First-principles data

Ga2 Ge1 (space group Cmcm) by DFT (r2SCAN) -> net moment 0.0 μB/atom
YPSe3 (space group P212121) by r²SCAN+rVV10 -> net moment 0.0 μB/atom
L12 Ni3Pt by DFT (r2SCAN) -> net moment 0.7 μB/atom; vs experiment: saturation moment per atom 0.38 μB (Cu3Au type (L1_2), ordered, annealed, ordered; extrapolated to 0 K)
Ag8 F32 K5 Tb1 (space group P422) by hybrid DFT (HSE06) (remark: 4f moments left out) -> net moment 0.0 μB/atom
Fe4 Ga1 Lu4 Pb1 Y8 (space group Immm) by DFT (r2SCAN) -> net moment 0.0 μB/atom
AuIn2Sn (space group R-3m) by DFT-PBEsol -> net moment 0.0 μB/atom
O5 Pt1 Sn3 (space group Pc) by r²SCAN+rVV10 -> net moment 0.0 μB/atom
Au1 Mg2 Zr1 (space group P3) by DFT (r2SCAN) -> net moment 0.0 μB/atom
DyZr3N2 (space group C2/c) by DFT (r2SCAN) (remark: 4f moments left out) -> net moment 0.0 μB/atom
Fe1 O6 Sb2 Sc1 (space group Pc) by r²SCAN+U+rVV10 -> net moment 0.0 μB/atom
Ca3 Ga1 La1 Sb4 (space group Cmc2_1) by DFT (r2SCAN) -> net moment 0.0 μB/atom
Hf1 Mn1 Sc2 Se6 (space group P6_3/mcm) by r²SCAN+rVV10 (remark: the magnetic order is undecided) -> net moment 0.5 μB/atom